Calculated properties

crystal; case; method; remark; initial-state part of the Ti 2p3/2 shift (relative to Ti bonded to 4 O in gaseous Ti(OMe)4) [eV]
OH-terminated amorphous Al2O3 (7.2 OH nm⁻²); Ti atom (bonded to 4 O, and to O of the surface) of intact adsorbed Ti(OMe)4, adsorbate coverage of 0.90 per nm²; r2SCAN ΔSCF on r2SCAN+rVV10 geometries; "not checked against measurements; one small patch, and a learned potential made the glass; the surface is metastable, as it has a lower form; less sure for a transition metal in a compound"; 1.38